Computed values

Q: What does ωB97X-D3(BJ) give for gas-phase ligand exchange between Si(CH<sub>2</sub>CH<sub>3</sub>)(CH<sub>3</sub>)<sub>3</sub> and Zn(C<sub>2</sub>H<sub>5</sub>)<sub>2</sub> to form Si(CH<sub>2</sub>CH<sub>3</sub>)<sub>2</sub>(CH<sub>3</sub>)<sub>2</sub> and Zn(C<sub>2</sub>H<sub>5</sub>)(CH<sub>3</sub>)?
A: The ΔS‡(298 K, 1 bar) relative to separated reactants on the singlet surface is -216.5 J/(mol K) and the zero-point energy correction to the activation enthalpy from separated reactants (singlet pathway) is 6.1 kJ mol⁻¹.

Q: What does ωB97X-D3(BJ) give for the gas-phase reaction Hf(CH3O)(MeCp)2(CH3) + Si(O)(OSiH3)2 → Hf(OSi(OSiH3)2(cyclo[C(CH3)CHCHCHCH]))(CH3O)(MeCp)(CH3) (second reactant: a molecular model of a silanone, which is an Si=O; surface modeled: silica)?
A: The ΔS‡(298 K, 1 bar) relative to separated reactants on the singlet surface is -200.2 J/(mol K) and the zero-point energy correction to the activation enthalpy from separated reactants (singlet pathway) is -0.4 kJ mol⁻¹.

Task: estimate the ωB97X-D3(BJ) result for the gas-phase abstraction Mo((CH3)3CN)2Cl2 + SiH3 → Mo((CH3)3CN)2Cl + SiH3Cl.
Answer: entropy of the doublet transition state relative to the separated reactants at 298 K and 1 bar -155.4 J/(mol K) and ZPE contribution to ΔH‡ relative to the separated reactants on the doublet surface 9.3 kJ mol⁻¹

Q: What does ωB97X-D3(BJ) give for the gas-phase formation of SiH<sub>4</sub> and CH<sub>3</sub>OH from SiH<sub>3</sub>OCH<sub>3</sub> and H<sub>2</sub> by protonolysis?
A: The ΔS‡(298 K, 1 bar) relative to separated reactants on the singlet surface is -113.5 J/(mol K) and the zero-point energy correction to the activation enthalpy from separated reactants (singlet pathway) is 10.5 kJ mol⁻¹.

Q: What does ωB97X-D3(BJ) give for the gas-phase addition Mo((CH<sub>3</sub>)<sub>3</sub>CN)2(N(CH<sub>3</sub>)<sub>2</sub>)2 + SiH<sub>4</sub> → Mo((CH<sub>3</sub>)<sub>3</sub>CNH)((CH<sub>3</sub>)<sub>3</sub>CN)(N(CH<sub>3</sub>)<sub>2</sub>)2(SiH<sub>3</sub>)?
A: The ΔS‡(298 K, 1 bar) relative to separated reactants on the singlet surface is -159.4 J/(mol K) and the zero-point energy correction to the activation enthalpy from separated reactants (singlet pathway) is 5.2 kJ mol⁻¹.

Q: What does ωB97X-D3(BJ) give for gas-phase ligand exchange between MoO(CH<sub>3</sub>)Cl<sub>3</sub> and Al(CH<sub>3</sub>)<sub>3</sub> to form MoO(CH<sub>3</sub>)<sub>2</sub>Cl<sub>2</sub> and Al(CH<sub>3</sub>)<sub>2</sub>Cl?
A: The ΔS‡(298 K, 1 bar) relative to separated reactants on the singlet surface is -205.1 J/(mol K) and the zero-point energy correction to the activation enthalpy from separated reactants (singlet pathway) is 8.8 kJ mol⁻¹.

Q: What does ωB97X-D3(BJ) give for the gas-phase ligand exchange Cu(dmap)2 + Al(CH3)3 → Cu(dmap)(CH3) + Al(dmap)(CH3)2 (dmap: 1-dimethylamino-2-propoxide)?
A: The entropy of the doublet transition state relative to the separated reactants at 298 K and 1 bar is -221.6 J/(mol K) and the ZPE contribution to ΔH‡ relative to the separated reactants on the doublet surface is 11.9 kJ mol⁻¹.

Q: What does ωB97X-D3(BJ) give for the vapor-phase abstraction reaction of Sn(CH<sub>3</sub>)<sub>4</sub> with hydrogen atoms producing Sn(CH<sub>2</sub>)(CH<sub>3</sub>)<sub>3</sub> and H<sub>2</sub>?
A: The entropy of the doublet transition state relative to the separated reactants at 298 K and 1 bar is -76.5 J/(mol K) and the ZPE contribution to ΔH‡ relative to the separated reactants on the doublet surface is -5.8 kJ mol⁻¹.

Q: What does ωB97X-D3(BJ) give for the gas-phase ligand-exchange reaction Sb(N(CH<sub>3</sub>)<sub>2</sub>)3 + Si<sub>2</sub>H<sub>6</sub> → SbH(N(CH<sub>3</sub>)<sub>2</sub>)2 + CH<sub>3</sub>N(CH<sub>3</sub>)SiH<sub>2</sub>SiH<sub>3</sub>?
A: The ΔS‡(298 K, 1 bar) relative to separated reactants on the singlet surface is -188.9 J/(mol K) and the zero-point energy correction to the activation enthalpy from separated reactants (singlet pathway) is 8.1 kJ mol⁻¹.

Task: estimate the PBE0-D3(BJ) result for the gas-phase reaction TaF4(NMe2) → TaHF4 + MeN=CH2 (remark: not checked against measurements; the saddle lies below the separated products).
Answer: S<sub>TS</sub> − S<sub>reactants</sub> at 298 K and 1 bar, single step 1 J/(mol K)

Q: What does ωB97X-D3(BJ) give for the gas-phase oxidative addition CuCp + H2O → CuHCp(OH)?
A: The ΔS‡(298 K, 1 bar) relative to separated reactants on the singlet surface is -124.2 J/(mol K) and the zero-point energy correction to the activation enthalpy from separated reactants (singlet pathway) is -3.9 kJ mol⁻¹.

Q: What does ωB97X-D3(BJ) give for the gas-phase addition Mo((CH3)3CN)2Cl2 + HCl → Mo((CH3)3CNH)((CH3)3CN)Cl3?
A: The ΔS‡(298 K, 1 bar) relative to separated reactants on the singlet surface is -151.3 J/(mol K) and the zero-point energy correction to the activation enthalpy from separated reactants (singlet pathway) is 0.1 kJ mol⁻¹.

Task: estimate the ωB97X-D3(BJ) result for the formation of CoH(CH<sub>2</sub>CHCH<sub>2</sub>)(CH<sub>3</sub>O)(CO)<sub>2</sub> from Co(CH<sub>2</sub>CHCH<sub>2</sub>)(CO)<sub>2</sub> and CH<sub>3</sub>OH by gas-phase oxidative addition.
Answer: ΔS‡(298 K, 1 bar) relative to separated reactants on the singlet surface -176.8 J/(mol K) and zero-point energy correction to the activation enthalpy from separated reactants (singlet pathway) -4.7 kJ mol⁻¹

Task: estimate the ωB97X-D3(BJ) result for the gas-phase abstraction IrH(PF3)4 + H → Ir(PF3)4 + H2.
Answer: entropy of the doublet transition state relative to the separated reactants at 298 K and 1 bar -92.3 J/(mol K) and ZPE contribution to ΔH‡ relative to the separated reactants on the doublet surface -0.7 kJ mol⁻¹

Q: What does ωB97X-D3(BJ) give for the gas-phase protolysis WH2Cp2 + CH3CH2OH → WH2(CH3CH2O)Cp + CpH?
A: The ΔS‡(298 K, 1 bar) relative to separated reactants on the singlet surface is -176.9 J/(mol K) and the zero-point energy correction to the activation enthalpy from separated reactants (singlet pathway) is -7.3 kJ mol⁻¹.

Q: What does ωB97X-D3(BJ) give for the gas-phase formation of PH<sub>2</sub>SiH<sub>3</sub> and HN(CH<sub>3</sub>)<sub>2</sub> from SiH<sub>3</sub>N(CH<sub>3</sub>)<sub>2</sub> and PH<sub>3</sub> by protonolysis?
A: The ΔS‡(298 K, 1 bar) relative to separated reactants on the singlet surface is -151.5 J/(mol K) and the zero-point energy correction to the activation enthalpy from separated reactants (singlet pathway) is 6.0 kJ mol⁻¹.

Q: What does ωB97X-D3(BJ) give for the gas-phase protolysis Rh(OH)2F4 + H2O → Rh(OH)3F3 + HF?
A: The ΔS‡ at 298 K and 1 bar, quartet path, relative to separated reactants is -140.2 J/(mol K) and the zero-point contribution to the activation enthalpy from separated reactants, quartet path is 7.2 kJ mol⁻¹.

Task: estimate the ωB97X-D3(BJ) result for the formation of RhH(CH<sub>2</sub>CHCH<sub>2</sub>)(CH<sub>3</sub>O)(CO) from Rh(CH<sub>2</sub>CHCH<sub>2</sub>)(CO) and CH<sub>3</sub>OH by gas-phase oxidative addition.
Answer: ΔS‡(298 K, 1 bar) relative to separated reactants on the singlet surface -171.6 J/(mol K) and zero-point energy correction to the activation enthalpy from separated reactants (singlet pathway) -6.4 kJ mol⁻¹

Task: estimate the ωB97X-D3(BJ) result for the gas-phase protolysis SiH(N(CH3)2)3 + CH3SH → Si(N(CH3)2)3(SCH3) + H2.
Answer: ΔS‡(298 K, 1 bar) relative to separated reactants on the singlet surface -187.7 J/(mol K) and zero-point energy correction to the activation enthalpy from separated reactants (singlet pathway) 0.7 kJ mol⁻¹

Q: What does ωB97X-D3(BJ) give for the gas-phase reaction of VOCl<sub>3</sub> with HN(CH<sub>3</sub>)<sub>2</sub> giving VO(N(CH<sub>3</sub>)<sub>2</sub>)Cl<sub>2</sub> and HCl?
A: The ΔS‡(298 K, 1 bar) relative to separated reactants on the singlet surface is -160.1 J/(mol K) and the zero-point energy correction to the activation enthalpy from separated reactants (singlet pathway) is -11.8 kJ mol⁻¹.

Q: What does ωB97X-D3(BJ) give for the gas-phase formation of Mo(PH<sub>2</sub>)Cl<sub>3</sub> and HCl from MoCl<sub>4</sub> and PH<sub>3</sub> by protonolysis?
A: The entropy of activation at 298 K and 1 bar relative to the separated reactants on the triplet path is -137.3 J/(mol K) and the zero-point correction to the triplet barrier height measured from the separated reactants is -3.3 kJ mol⁻¹.

Task: estimate the ωB97X-D3(BJ) result for the gas-phase protolysis Sn(CH3)2Cl2 + HCl → Sn(CH3)Cl3 + CH4.
Answer: ΔS‡(298 K, 1 bar) relative to separated reactants on the singlet surface -145.6 J/(mol K) and zero-point energy correction to the activation enthalpy from separated reactants (singlet pathway) 0.6 kJ mol⁻¹

Q: What does ωB97X-D3(BJ) give for the gas-phase abstraction Mo(PhEt)2 + CH3 → Mo(cyclo[C(CH2CH2)CHCHCHCHCH])(PhEt) + CH4 (PhEt: ethylbenzene)?
A: The entropy of the doublet transition state relative to the separated reactants at 298 K and 1 bar is -118.0 J/(mol K) and the ZPE contribution to ΔH‡ relative to the separated reactants on the doublet surface is -4.0 kJ mol⁻¹.